Calculated properties

DFT (r2SCAN) predicts that HfAg [P4/nmm, no. 129] has a ΔHf of -0.1 eV atom⁻¹. RPBE predicts that pyrope (Mg3Al2Si3O12) has a ΔHf of -2.6 eV atom⁻¹. As measured, Mg3Al2Si3O12 (Ia-3d) has a formation enthalpy of -6282.1 kJ/mol (pyrope, 298 K). vdW-DF-cx gives calcite-type vanadium borate a ΔHf of -2.4 eV atom⁻¹. optB88-vdW gives europium manganite [Pnma, no. 62] a ΔHf of -2.7 eV atom⁻¹.